r2SCAN (our DFT code, on VASP's structure) predicts that sample 14 of the contact of amorphous Ti₀.₅₀Si₀.₅₀ on silicon with Si replaced by B at plane 3, site 4 (4 Si neighbours) has an energy of segregation from the bulk of -0.51 eV and a change in electron Schottky barrier height of 0.295 eV.
r2SCAN (our DFT code, on a learned potential's structure, mesh ang: 32, spin orbit: True) predicts that the Cl-doped W Σ9(114) GB (configuration 2, dopant in place of the host atom with large free volume) has a segregation energy normalized by the number of defects of -2.55 eV.
r2SCAN (VASP, unrelaxed, k points: 4) predicts that a substitutional gallium impurity at the a-Ti₀.₅₀(Si,Ge)0.50-on-Si₀.₅Ge₀.₅ contact (sample 3, atomic plane 2, Si site 2, first shell of 2 Ge and 2 Si) has an energy of segregation from the bulk of -0.3 eV and a change in electron Schottky barrier height of 0.300 eV.
r2SCAN (VASP, on a learned potential's structure, mesh ang: 32) gives the Ir Σ11(113) grain boundary with P substituted at the tight site a segregation energy normalized by the number of defects of -1.48 eV.